First-principles data

Within r²SCAN, Ca$_2$Ni$_2$Ag (space group Immm) is found to have a (ρλ)_max (worst transport axis) of 21.9 ×10⁻¹⁶ Ω m².
Within r²SCAN, Co$_3$Sb$_5$As (space group P2/m) is found to have a (ρλ)_max (worst transport axis) of 84.6 ×10⁻¹⁶ Ω m².
MnTeSe$_4$ (space group P2/m) was studied in r²SCAN+rVV10, where its (ρλ)_max (worst transport axis) equals 70.0 ×10⁻¹⁶ Ω m² and its transport spin polarization P$_t$ equals 84 %.
Ta$_2$NbSe$_2$S$_4$ (space group Cm) was studied in r²SCAN+rVV10, where its (ρλ)_max (worst transport axis) equals 924 ×10⁻¹⁶ Ω m².
Ba$_4$SbP$_2$ (space group I$\bar{4}$2d) was studied in r²SCAN+rVV10, where its (ρλ)_max (worst transport axis) equals 49.8 ×10⁻¹⁶ Ω m² and its transport spin polarization P$_t$ equals -6 %.
Within r²SCAN, Sr$_2$Pt$_4$ZnSb$_3$ (space group P$\bar{4}$m2) is found to have a (ρλ)_max (worst transport axis) of 32.3 ×10⁻¹⁶ Ω m².
Y2FeAgC (space group P4/mmm) was studied in r²SCAN, where its (ρλ)_max (worst transport axis) equals 25.8 ×10⁻¹⁶ Ω m².
Within r²SCAN, SrPd$_5$ (space group P6/mmm) is found to have a (ρλ)_max (worst transport axis) of 13.3 ×10⁻¹⁶ Ω m².
Within r²SCAN, BaCo$_2$Ga$_2$ (space group Fddd) is found to have a (ρλ)_max (worst transport axis) of 487 ×10⁻¹⁶ Ω m².
YScMg$_3$ (space group P$\bar{1}$) was studied in r²SCAN, where its (ρλ)_max (worst transport axis) equals 25.5 ×10⁻¹⁶ Ω m² and its transport spin polarization P$_t$ equals -6 %.
Fe$_4$Rh$_5$Pd$_2$ (space group C2/m) was studied in r²SCAN, where its (ρλ)_max (worst transport axis) equals 14.8 ×10⁻¹⁶ Ω m² and its transport spin polarization P$_t$ equals 62 %.
Within r²SCAN, SrCo$_2$Ga$_2$B (space group P4/mmm) is found to have a (ρλ)_max (worst transport axis) of 80.7 ×10⁻¹⁶ Ω m².
Within r²SCAN, Ti$_4$AlAsN$_2$ (space group P$\bar{6}$m2) is found to have a (ρλ)_max (worst transport axis) of 25.6 ×10⁻¹⁶ Ω m².
Rh$_4$PtGa (space group Cmmm) was studied in r²SCAN, where its (ρλ)_max (worst transport axis) equals 11.7 ×10⁻¹⁶ Ω m².
CaZn2AlSi (space group I-4m2) was studied in r²SCAN, where its (ρλ)_max (worst transport axis) equals 127 ×10⁻¹⁶ Ω m².
V$_2$Os$_3$Si$_2$ (space group R3m) was studied in r²SCAN, where its (ρλ)_max (worst transport axis) equals 590 ×10⁻¹⁶ Ω m².
Ca2RhPd3Ga4 (space group P-4m2) was studied in r²SCAN, where its (ρλ)_max (worst transport axis) equals 19.9 ×10⁻¹⁶ Ω m².
Within r²SCAN, NiCuSn2 (space group Pmma) is found to have a (ρλ)_max (worst transport axis) of 15.5 ×10⁻¹⁶ Ω m².
AgCuSe$_2$ (space group C2/m) was studied in r²SCAN, where its (ρλ)_max (worst transport axis) equals 93.6 ×10⁻¹⁶ Ω m².
Within r²SCAN, SrAg$_6$Al$_2$ (space group P4/mmm) is found to have a (ρλ)_max (worst transport axis) of 18.9 ×10⁻¹⁶ Ω m².
SrInSn2 (space group P4/mmm) was studied in r²SCAN, where its (ρλ)_max (worst transport axis) equals 33.6 ×10⁻¹⁶ Ω m².
SrAu$_2$Zn$_9$ (space group I4$_1$/amd) was studied in r²SCAN, where its (ρλ)_max (worst transport axis) equals 28.0 ×10⁻¹⁶ Ω m².
ordered CaZn$_2$In$_{0.5}$Al$_{1.5}$ (space group P$\bar{4}$m2) was studied in r²SCAN, where its (ρλ)_max (worst transport axis) equals 15.0 ×10⁻¹⁶ Ω m².
Within r²SCAN, TiCo$_2$Pt (space group P4/mmm) is found to have a (ρλ)_max (worst transport axis) of 14.9 ×10⁻¹⁶ Ω m² and a transport spin polarization P$_t$ of -43 %.